| Crystal | Space group | Case | Method | Remark | Result |
|---|---|---|---|---|---|
| Y2CN2O2 | #164 | - | r²SCAN+rVV10 | - | mean atomic volume 13.8 Å3/atom |
| CaCuBi | #216 | (1 1 0)-oriented surface, t_film = 9.3 Å | SOGGA | - | WF 3.15 eV |
| ordered In0.75Ga0.25As | #38 | B atom occupying a Ga lattice site (BGa), 1-in-4 replacement | LDA | doubtful: it includes the strain energy of another functional's geometry | substitutional energy 1.98 eV |
| stillwellite-type lead borophosphate | - | neutral interstitial H (H_{i}), 24-atom cell, μi = μi(pure element) | PBEsol | - | formation enthalpy 2.43 eV |
| PtAgCu6 | #123 | Au atom occupying an Ag lattice site (AuAg), 1-in-4 replacement | r²SCAN | - | density of states within about 0.4 eV of the Fermi energy 0.266 states/eV per atom |
| WRh3 | #139 | (1 0 0)-oriented surface, t_film = 7.6 Å | r²SCAN | - | density of states within about 0.2 eV of the Fermi energy 0.963 states/eV per atom |
| CaLa2O4 | #227 | N atom occupying an O lattice site (NO), 1-in-32 replacement | r²SCAN+D4 | doubtful: the cell's symmetry or starting geometry may have kept it from a lower structure | calculated electronic gap between occupied and empty levels 0.000 eV |
| Zr3Fe2Au | - | (101) film, ca. 9 Å thick, in the ordered crystal's own setting, outermost Fe sites occupied by Ru | HSE06 | doubtful | WF 3.75 eV |